formula; symmetry; case; theory; ¹³C Fermi contact term a [MHz]; anisotropic ¹³C HFC A_aniso (A∥ = A_iso + 2A_aniso) [MHz]; atomic spin population (Voronoi partitioning) [electrons]
4H-SiC; P63mc; P on C's site next to vanadium (V, which isn't a vacancy) on Si's site, 4H polytype, charge +1, spin 1/2, on the quasi-cubic site of C and the quasi-cubic site of Si, about Cs symmetry, nucleus: C with 3 Si at 1.87 to 1.91 Å and 1 V at 1.89 Å, 1.89 Å from the atom with the most spin; PBEsol on HSE06 geometries; -11.6; -1.29; -0.025